First-principles data

When Co substituting for Pd in CaPd2NiGa4 (space group R-3m) (1 in 8) is calculated with GGA-PBEsol, the substitution energy is 0.76 eV.
When Si substituting for Ga (site 1 of 2) in Ga4Al3P7 (space group Imm2) (1 in 8) is calculated with MACE-MPA-0 (machine-learned potential), the substitution energy is 0.90 eV.